crystal	space group	case	functional	remark	result
Hf3VN4	Pm-3m	at the lattice parameters of Hf3TiN4	PBEsol	-	mean distance to the nearest neighbour 2.218 Å; mean distance from the V site to its 6 nearest neighbours 2.218 Å
BaSr2Ti3O9	P-3m1	(0001)-plane biaxial strain: +1%, cell clamped out of plane	r2SCAN	-	mean distance to the nearest neighbour 2.142 Å; shortest distance from O to its first shell of neighbours 1.981 Å; longest distance from O to its first shell of neighbours 1.989 Å
NbAgSi2	P4/nmm	at the lattice parameters of ZrAgSi2	PBEsol	-	mean distance to the nearest neighbour 2.693 Å; mean distance from the Nb site to its 8 nearest neighbours 2.747 Å
Mn5Pt2Pd3	P2/m	(010)-plane biaxial strain: +3.6%, cell clamped out of plane	PBE	-	mean distance to the nearest neighbour 2.765 Å; shortest distance from Pt to its first shell of neighbours 2.753 Å; longest distance from Pt to its first shell of neighbours 3.104 Å
CdSO4	Cmcm	at the lattice parameters of NiSO4	PBEsol	-	mean distance to the nearest neighbour 1.571 Å; mean distance from the Cd site to its 6 nearest neighbours 2.152 Å
ReSeS	P-6m2	at the lattice parameters of WSeS	PBE+D3(BJ)	-	mean distance to the nearest neighbour 2.450 Å; mean distance from the Re site to its 6 nearest neighbours 2.468 Å
HfPtSe4	-	sheet	PBE	-	mean distance to the nearest neighbour 2.585 Å; height between the outermost atoms 3.164 Å; lattice constant a 3.764 Å; lattice constant b 6.247 Å; mean distance from the Hf site to its 6 nearest neighbours 2.687 Å
WSb	P63/mmc	-	PBEsol	doubtful	mean distance to the nearest neighbour 2.699 Å; mean distance from the W site to its 8 nearest neighbours 2.762 Å
SrTiO3	Imma	-2.4% biaxial strain in the (001) plane, other dimensions held	PBE	-	mean distance to the nearest neighbour 2.067 Å; shortest distance from Ti to its first shell of neighbours 1.933 Å; longest distance from Ti to its first shell of neighbours 1.954 Å
Hf2TiSe3Te3	-	sheet, +0.5% in-plane biaxial strain	PBE	-	mean distance to the nearest neighbour 2.700 Å; height between the outermost atoms 3.525 Å; shortest distance from Se to its first shell of neighbours 2.585 Å; longest distance from Se to its first shell of neighbours 2.695 Å
Heusler MnPd2Sb	Fm-3m	+1.6% uniaxial strain along [001], other dimensions held	PBEsol	-	mean distance to the nearest neighbour 2.772 Å; shortest distance from Mn to its first shell of neighbours 2.772 Å; longest distance from Mn to its first shell of neighbours 2.772 Å
Hf2ZrSe6	-	sheet, +1.5% in-plane biaxial strain	PBEsol	-	mean distance to the nearest neighbour 2.668 Å; height between the outermost atoms 3.097 Å; shortest distance from Se to its first shell of neighbours 2.665 Å; longest distance from Se to its first shell of neighbours 2.688 Å
YSc3Ga2N6	Pmm2	on the lattice of YSc3In2N6	PBE	-	mean distance to the nearest neighbour 2.218 Å; mean distance from the Ga site to its 6 nearest neighbours 2.323 Å
ordered TiTe0.25S0.75	P-6m2	+3% [1-100]/[11-20] shear strain	r2SCAN	-	mean distance to the nearest neighbour 2.512 Å; shortest distance from Ti to its first shell of neighbours 2.466 Å; longest distance from Ti to its first shell of neighbours 2.780 Å
ordered GaSb0.25As0.75	P-43m	at the lattice parameters of In4SbAs3	PBE	-	mean distance to the nearest neighbour 2.710 Å; mean distance from the Ga site to its 4 nearest neighbours 2.722 Å
ordered SnS0.25Se0.75	P4/mmm	at the lattice parameters of Ge4SSe3	r2SCAN	-	mean distance to the nearest neighbour 2.759 Å; mean distance from the Sn site to its 6 nearest neighbours 2.781 Å